Calculated properties

amorphous InGaZnO4, In atom (bonded to 5 O; 3.48 Å from the defect) at interstitial H (charge -1; as a hydroxyl; nearest metals Zn at 2.4 Å, Zn at 2.5 Å, In at 2.6 Å, Zn at 3.0 Å and Ga at 3.4 Å) | LAK on r2SCAN geometries (remark: such values missed their lab check, which had only other elements; a learned potential made the glass; metals trap two of the electrons, and in HSE06 such forms are almost never as stable as charge +1) | quadrupole coupling C_Q of ¹¹⁵In: 203 MHz
a-SiO2 surface, OH coverage 4.1 nm⁻², reaction O-H* + SiMe3(OMe) → O-SiMe3* + MeOH (first ligand exchange), 1.45 nm² slab cell | r2SCAN+rVV10 (remark: one patch of a glass that a learned potential made) | length of the new Si-O bond in the product: 1.68 Å
clean Ru(0001), reaction C2H3O2* → CH3* + CO2 at a full inhibitor layer of acetic acid (bound by AcOH → C2H3O2* + ½ H2; 7.6 per nm²), lateral cell area: 1.57 nm² | transition-state theory on rev-vdW-DF2//r2SCAN+rVV10 (remark: r2SCAN+rVV10 missed its lab check on layers' densities and losses; other bonds change too; with estimated vibrations) | Arrhenius activation energy of the forward reaction (250 °C): 2.99 eV | log10 of the rate constant of the forward reaction in s⁻¹ (250 °C): -15.8 | log10 of the reverse rate constant in s⁻¹ (250 °C): 11.9
monoclinic HfO2 (space group P21/c), La–vacancy defect pair (La(Hf)–V(O)), charge +2, spin 1/2, on the O site with 3 Hf at a mean 2.08 Å, about C1 symmetry, nucleus: Hf with 6 O at 1.98 to 2.13 Å, 2.13 Å from the atom with the most spin | HSE06 (remark: the isotropic part lacks core polarization) | principal ¹⁷⁷Hf hyperfine value (smallest in size): -23.2 MHz | principal ¹⁷⁷Hf hyperfine value (middle in size): -23.6 MHz | principal ¹⁷⁷Hf hyperfine value (largest in size): -24.7 MHz
amorphous Al2O3 with 7.2×10¹⁴ OH/cm², reaction O-H* + HfCl4 → O-HfCl3* + HCl at a full inhibitor layer of aniline (bound by aniline + OH* → C6H6N* + H2O; 4.5 per nm²), lateral cell area: 1.11 nm² | r2SCAN+rVV10 (remark: not checked against measurements; from a constrained structure, not a true saddle; one patch of a glass that a learned potential made; other bonds change too; the slab has a lower form) | transition-state energy (relative to the separated reactants): 4.71 eV | activation barrier (from the adsorbed state): 5.04 eV | shift of the transition-state energy by the inhibitor (inhibited less uninhibited surface, each at its best site): 6.40 eV
c-Si, B–Ni defect pair (B(Si)–Ni(i)), net spin moment: 1 μB for charge 0, 0 μB for charge -1 | r2SCAN (remark: such values missed their lab check) | relaxation energy (charge -1, from the geometry of charge 0): 0.12 eV